V2AlC [P63/mmc, no. 194], Al-site Be (Be_Al)
functional: DFT (r2SCAN)
remark: not checked against measurements
solution energy of Be relative to bulk Be and bulk Al: 1.03 eV

Re [P63/mmc, no. 194], Pt on a lattice site (PtRe)
functional: RPBE on r2SCAN geometries
remark: not checked against measurements
dissolution energy of Pt, referenced to bulk Pt: -0.63 eV

Pt interstitial in a-W4N, geometry-optimized from the largest cavities, site average
functional: DFT (r2SCAN)
remark: not checked against measurements; a learned potential made the glass; the glass settled further at some sites
dissolution energy relative to bulk Pt: -0.72 eV

Mo2C [Pbcn, no. 60], C-site Au (AuC), chemical-potential range limited by precipitation of the pure elements or by vacancies forming spontaneously, without other compounds as competing phases
functional: RPBE on r2SCAN geometries
remark: not checked against measurements
defect formation energy of dissolved Au, Mo-rich chemical potentials, bulk Au reference: 6.14 eV
defect formation energy of dissolved Au, C-rich chemical potentials, bulk Au reference: 6.69 eV

Ta5N6 [P63/mcm, no. 193], one H atom captured by the Ta monovacancy, most favorable of the nonequivalent Ta sites, H in 1-fold N coordination, counting the cost of creating the vacancy, chemical potentials of H from gaseous H2 and of Ta from its elemental phase
functional: RPBE on rescaled r2SCAN geometries
remark: not checked against measurements; the real crystal is probably full of vacancies, unlike this ideal one; a site further from the vacancy may bind it more
solution energy without ZPE correction: 0.38 eV
heat of solution with the ZPE correction calculated in r2SCAN: 0.54 eV

ZrN [Fm-3m, no. 225], N-site Rh (RhN), chemical-potential range limited by precipitation of the pure elements or by vacancies forming spontaneously, without other compounds as competing phases
functional: DFT (r2SCAN)
remark: not checked against measurements
defect formation energy of dissolved Rh, Zr-rich chemical potentials, bulk Rh reference: 2.33 eV
defect formation energy of dissolved Rh, N-rich chemical potentials, bulk Rh reference: 4.54 eV

RuSi [Pm-3m, no. 221], Si-site Ni (NiSi)
functional: DFT (r2SCAN)
remark: not checked against measurements; may not be converged with the cell's size
solution energy of Ni relative to bulk Ni and bulk Si: 0.76 eV

TiSi2O6 in the amorphous state, one triplet O2 molecule, guest in the most stable position of one cell, its centre 2.97 Å from the nearest atom of the empty glass, nearest guest–host pair O–O at 2.94 Å
functional: rev-vdW-DF2 on r2SCAN+rVV10 geometries
remark: not checked against measurements; a learned potential made the glass; the search can miss sites where the gas takes an electron or reacts
dissolution energy (referenced to the free gas, negative if favorable): -0.24 eV

Ta4N5 [I4/m, no. 87], Ru interstitial (Ru_i)
functional: PBEsol on r2SCAN geometries
remark: not checked against measurements
dissolution energy of Ru, referenced to bulk Ru: 3.41 eV

RhSi [Pnma, no. 62], Si-site Cr (CrSi), chemical-potential range limited by precipitation of the pure elements or by vacancies forming spontaneously, without other compounds as competing phases
functional: RPBE on r2SCAN geometries
remark: not checked against measurements
defect formation energy of dissolved Cr, Rh-rich chemical potentials, bulk Cr reference: 1.18 eV
defect formation energy of dissolved Cr, Si-rich chemical potentials, bulk Cr reference: 2.76 eV

W [Pm-3n, no. 223], Cr on a lattice site (CrW), lowest-energy inequivalent site
functional: optB86b-vdW on r2SCAN geometries
remark: not checked against measurements
dissolution energy of Cr, referenced to bulk Cr: 0.29 eV

Fe [Im-3m, no. 229], Cl interstitial (Cl_i), FM, most stable site, μ_Cl from Cl2 gas
functional: r2SCAN on rescaled RPBE geometries
remark: not checked against measurements; the small cell strains the interstitial, raising its energy; this functional tends to overestimate metals' moments
solution energy without ZPE correction: 3.75 eV
ZPE-corrected solution energy (ZPE from RPBE): 3.80 eV

OsAl [Pm-3m], K on Os's site
functional: PBEsol on r2SCAN geometries
remark: not checked against measurements
solution energy of K relative to bulk K and bulk Os: 5.20 eV

single Ir interstitial in densified amorphous SiO2, +3 charge state, Fermi level at the middle of the gap, averaged over supercells using the most stable site in each
functional: r2SCAN+rVV10 on r2SCAN geometries
remark: not checked against measurements; the glass is a bond-switching model
dissolution energy relative to bulk Ir: 10.12 eV
incorporation energy relative to an isolated Ir atom: 2.54 eV

Ru2Al3 [I4/mmm, no. 139], Al-site Be (BeAl), lowest-energy inequivalent site
functional: PBEsol on r2SCAN geometries
remark: not checked against measurements
solution energy of Be relative to bulk Be and bulk Al: 0.85 eV

CoAl [Pm-3m, no. 221], one P atom captured by the Co monovacancy, P coordinated by 8 Al and 6 Co, vacancy formation energy included, P from PH3 releasing H2, removed Co referenced to elemental Co
functional: RPBE on rescaled r2SCAN geometries
remark: not checked against measurements; run without spin, though r2SCAN would give the crystal moments
solution energy without ZPE correction: 2.55 eV
heat of solution with the ZPE correction calculated in r2SCAN: 2.37 eV